Simulation summary

monoclinic Ca₂CuRuO₆ [No. 5] | r²SCAN+U | Cu 3d orbital occupancy per atom 9.0 | E_F-referenced center of mass of the occupied Cu 3d partial DOS -4.79 eV | Ru 4d orbital occupancy per atom 5.5 | E_F-referenced center of mass of the occupied Ru 4d partial DOS -4.65 eV | O 2p orbital occupancy per atom 5.1 | E_F-referenced center of mass of the occupied O 2p partial DOS -2.99 eV
tetragonal MnPd₃Sb [No. 123] | r2SCAN meta-GGA | Mn 3d orbital occupancy per atom 5.5 | E_F-referenced center of mass of the occupied Mn 3d partial DOS -3.29 eV | Pd 4d orbital occupancy per atom 9.4 | E_F-referenced center of mass of the occupied Pd 4d partial DOS -3.13 eV | Sb 5s orbital occupancy per atom 1.6 | E_F-referenced center of mass of the occupied Sb 5s partial DOS -10.23 eV
trigonal Ac₂AsH₂I [No. 164] | r2SCAN meta-GGA | Ac 6d orbital occupancy per atom 1.9 | Ac 5f orbital occupancy per atom 0.4 | occupied Ac 5f band centre relative to the VBM -1.72 eV | As 4s orbital occupancy per atom 1.4 | occupied As 4s band centre relative to the VBM -8.80 eV | As 4p orbital occupancy per atom 3.8
monoclinic C₁₆H₁₉NO₄ [No. 4] | r²SCAN+rVV10 | N 2p orbital occupancy per atom 3.2 | occupied N 2p band centre relative to the VBM -4.01 eV
orthorhombic CaYGa [No. 63] | r2SCAN meta-GGA | Y 4d orbital occupancy per atom 2.0 | E_F-referenced center of mass of the occupied Y 4d partial DOS -1.44 eV | Ga 4s orbital occupancy per atom 1.2 | E_F-referenced center of mass of the occupied Ga 4s partial DOS -6.18 eV | Ga 4p orbital occupancy per atom 2.6 | E_F-referenced center of mass of the occupied Ga 4p partial DOS -1.95 eV
Zr4Al2CN [P-3m1] | r2SCAN meta-GGA | N 2p orbital occupancy per atom 4.0 | E_F-referenced center of mass of the occupied N 2p partial DOS -5.25 eV
orthorhombic Ti₅Fe₆Al [No. 71] | r2SCAN meta-GGA | Ti 3d orbital occupancy per atom 2.9 | E_F-referenced center of mass of the occupied Ti 3d partial DOS -1.98 eV | Fe 3d orbital occupancy per atom 7.0 | E_F-referenced center of mass of the occupied Fe 3d partial DOS -1.50 eV | Al 3p orbital occupancy per atom 2.5 | E_F-referenced center of mass of the occupied Al 3p partial DOS -3.15 eV
RbHC4O4Cl6 [C2/c] | r²SCAN+rVV10 | Rb 4p orbital occupancy per atom 6.0 | occupied Rb 4p band centre relative to the VBM -8.16 eV | H 1s orbital occupancy per atom 0.5 | occupied H 1s band centre relative to the VBM -8.19 eV | C 2p orbital occupancy per atom 2.0 | occupied C 2p band centre relative to the VBM -5.91 eV
monoclinic CsRbSnTeS₂ [No. 12] | r²SCAN+rVV10 | Sn 5p orbital occupancy per atom 2.1 | Te 5s orbital occupancy per atom 1.8 | occupied Te 5s band centre relative to the VBM -9.68 eV | Te 5p orbital occupancy per atom 4.8 | occupied Te 5p band centre relative to the VBM -0.86 eV | S 3p orbital occupancy per atom 4.9
orthorhombic LaTh₃N₄ [No. 65] | r2SCAN meta-GGA | La 5d orbital occupancy per atom 1.7 | E_F-referenced center of mass of the occupied La 5d partial DOS -2.43 eV | La 4f orbital occupancy per atom 0.2 | E_F-referenced center of mass of the occupied La 4f partial DOS -2.42 eV | Th 6d orbital occupancy per atom 1.9 | E_F-referenced center of mass of the occupied Th 6d partial DOS -3.03 eV
orthorhombic CuMn₂Br₆ [No. 72] | r²SCAN+U+rVV10 | Cu 3d orbital occupancy per atom 9.5 | occupied Cu 3d band centre relative to the VBM -2.08 eV | Mn 3d orbital occupancy per atom 5.2 | occupied Mn 3d band centre relative to the VBM -3.30 eV | Br 4p orbital occupancy per atom 5.5 | occupied Br 4p band centre relative to the VBM -2.08 eV
K2AgSbBr6 [P21/c] | r²SCAN+rVV10 | K 3p orbital occupancy per atom 6.0 | occupied K 3p band centre relative to the VBM -13.17 eV | Ag 4d orbital occupancy per atom 9.9 | occupied Ag 4d band centre relative to the VBM -2.84 eV | Sb 5s orbital occupancy per atom 2.0 | occupied Sb 5s band centre relative to the VBM -8.21 eV
rhombohedral Na₂LaInI₆ [No. 146] | r²SCAN+rVV10 | I 5p orbital occupancy per atom 5.4 | occupied I 5p band centre relative to the VBM -1.92 eV
tetragonal CaMnTi₂O₆ [No. 105] | r²SCAN+U | Mn 3d orbital occupancy per atom 5.2 | occupied Mn 3d band centre relative to the VBM -2.58 eV | Ti 3d orbital occupancy per atom 1.9 | occupied Ti 3d band centre relative to the VBM -4.33 eV | O 2p orbital occupancy per atom 5.1 | occupied O 2p band centre relative to the VBM -3.48 eV
hexagonal Mn₃Fe₃Ge₂ [No. 187] | r2SCAN meta-GGA | Ge 4p orbital occupancy per atom 3.4 | E_F-referenced center of mass of the occupied Ge 4p partial DOS -4.23 eV
triclinic C₁₆H₂₂N₁₀O₁₀ [No. 2] | r²SCAN+rVV10 | N 2p orbital occupancy per atom 2.5 | occupied N 2p band centre relative to the VBM -6.75 eV